Simulation summary

When trigonal Mg2CdO3 in P-3m1 is calculated with AMSET without the carriers' screening of phonons (r2SCAN's bands fitted to HSE06's, with spin-orbit coupling), the ratio of POP to total scattering rate for electrons in the pristine crystal at T = 900 K is 99 %, the ratio of the maximum n-type power factor along the best axis to the worst-axis power factor at the same carrier concentration (AMSET, 900 K) is 1.0, the (S²σ)_max along the best-performing axis (n-type, T = 900 K, AMSET) is 2.1 μW/(cm K²), the AMSET n-type conductivity at 900 K for n = 10¹⁹ cm⁻³ is 18 S/cm and the AMSET-calculated mobility at 900 K for an electron concentration of 10¹⁹ cm⁻³ is 11 cm²/Vs.

We ran r2SCAN+rVV10 on hexagonal InTe (indium monotelluride) in P6_3/mmc and found that its net magnetization is 0.00 Bohr magnetons per atom.